crystal	space group	case	functional	a-axis length [angstrom]	lattice constant c [angstrom]	calculated density [g cm⁻³]	average nearest-neighbour interatomic distance [angstrom]	shortest bond length from Hf to its first coordination sphere [angstrom]	maximum distance from Hf to its first-shell neighbors [angstrom]
hafnium titanium germanide HfTiGe	#129	+1% biaxial strain in the (110) plane	r2SCAN	3.802	7.416	9.266	2.716	2.761	2.813